Computed values

* HfMnIr2Co2Al2 (space group No. 115): DFT-PBEsol density of states N(E) averaged over approximately EF ± 0.2 eV 0.200 states/eV per atom, spin polarization near the Fermi level 88.71 %, largest atomic spin magnetic moment 3.081 Bohr magnetons
* TiPt2SSe5 (space group No. 156): SCAN+rVV10 density of states N(E) averaged over approximately EF ± 0.2 eV 0.126 states/eV per atom
* alpha-Ti (space group P63/mmc): WC density of states N(E) averaged over approximately EF ± 0.2 eV 1.127 states/eV per atom, mean Fermi velocity ⟨vF⟩ 2.495 10⁵ m/s
* La3Al4Ge2 (space group C2/m): DFT (r2SCAN) density of states N(E) averaged over approximately EF ± 0.2 eV 0.356 states/eV per atom, polycrystalline shear modulus in the Voigt-Reuss-Hill approximation 55.43 GPa, Young's modulus (Voigt–Reuss–Hill average) 132.4 GPa, ν (Hill average) 0.194, longitudinal wave speed cL in a polycrystal 5.357 km/s, speed of sound (shear waves, polycrystal) 3.300 km/s
* Au6InSn (space group No. 65), +0.75% shear strain between [100] and [010]: rSCAN density of states N(E) averaged over approximately EF ± 0.2 eV 0.346 states/eV per atom
* HfRu2TiN2 (space group Pm): DFT-PBEsol density of states N(E) averaged over approximately EF ± 0.2 eV 0.539 states/eV per atom
* Al2GaP2As (space group No. 107), +1.5% biaxial strain in the (110) plane, other dimensions held: HSE03 density of states N(E) averaged over approximately EF ± 0.2 eV 0.359 states/eV per atom
* CoAuSn (space group I4/mmm): DFT (r2SCAN) density of states N(E) averaged over approximately EF ± 0.2 eV 0.695 states/eV per atom
* CrCoPt2 (space group No. 123): DFT (r2SCAN) density of states N(E) averaged over approximately EF ± 0.2 eV 1.085 states/eV per atom, spin polarization near the Fermi level -17.91 %, largest atomic spin magnetic moment 2.998 Bohr magnetons
* IrSnSe4 (space group No. 10): DFT (LDA) density of states N(E) averaged over approximately EF ± 0.2 eV 0.421 states/eV per atom
* TaCo2Al3 (space group No. 123): DFT-PBEsol density of states N(E) averaged over approximately EF ± 0.2 eV 0.509 states/eV per atom, polycrystalline shear modulus in the Voigt-Reuss-Hill approximation 107.2 GPa, Young's modulus (Voigt–Reuss–Hill average) 268.9 GPa, single-crystal elastic constant C11 322.8 GPa, single-crystal elastic constant C12 106.6 GPa, single-crystal elastic constant C13 131.9 GPa
* A15 Nb3Si (space group No. 223), -1.2% biaxial strain in the (111) plane: DFT (r2SCAN) density of states N(E) averaged over approximately EF ± 0.2 eV 1.238 states/eV per atom, strain energy Es 4.544 meV/atom, average in-plane stress (tensile positive) -3.653 GPa
* Mg4RhPdGe2 (space group No. 187): DFT-PBEsol density of states N(E) averaged over approximately EF ± 0.2 eV 0.185 states/eV per atom
* Nb3Te (space group No. 223): hybrid DFT (HSE06) density of states N(E) averaged over approximately EF ± 0.2 eV 0.427 states/eV per atom
* ZrTa3Si3Ge (space group Pm): hybrid DFT (HSE06) density of states N(E) averaged over approximately EF ± 0.2 eV 0.379 states/eV per atom
* Ba2CaNbSe6 (space group No. 12): hybrid DFT (HSE06) density of states N(E) averaged over approximately EF ± 0.2 eV 0.215 states/eV per atom
* Nb (space group Fm-3m): DFT (r2SCAN) density of states N(E) averaged over approximately EF ± 0.2 eV 1.350 states/eV per atom, mean Fermi velocity ⟨vF⟩ 5.362 10⁵ m/s
* ZrTiZnGa (space group No. 119): rSCAN density of states N(E) averaged over approximately EF ± 0.2 eV 0.761 states/eV per atom, mean Fermi velocity ⟨vF⟩ 3.259 10⁵ m/s
* SnSiTe3 (space group No. 162), -0.75% biaxial strain in the (0001) plane: mTASK density of states N(E) averaged over approximately EF ± 0.2 eV 0.336 states/eV per atom
* inverse Heusler Ti2FeGa (space group No. 216): PBEsol+SOC density of states N(E) averaged over approximately EF ± 0.2 eV 1.628 states/eV per atom
* Ba2Mo2CO5 (space group No. 123): DFT (r2SCAN) density of states N(E) averaged over approximately EF ± 0.2 eV 0.286 states/eV per atom
* Y3PdCd2 (space group No. 123): DFT-PBEsol density of states N(E) averaged over approximately EF ± 0.2 eV 0.782 states/eV per atom
* CeLi2In (space group P4/mmm): DFT-PBEsol density of states N(E) averaged over approximately EF ± 0.2 eV 1.506 states/eV per atom, mean Fermi velocity ⟨vF⟩ 2.087 10⁵ m/s, polycrystalline shear modulus in the Voigt-Reuss-Hill approximation 26.08 GPa, Young's modulus (Voigt–Reuss–Hill average) 62.07 GPa, single-crystal elastic constant C11 83.45 GPa, single-crystal elastic constant C12 5.41 GPa
* V2Sn (space group I4/mmm), +4.5% biaxial strain in the (001) plane, other dimensions held: DFT-PBEsol density of states N(E) averaged over approximately EF ± 0.2 eV 0.721 states/eV per atom, mean Fermi velocity ⟨vF⟩ 3.038 10⁵ m/s, strain energy Es 64.22 meV/atom, average in-plane stress (tensile positive) 13.52 GPa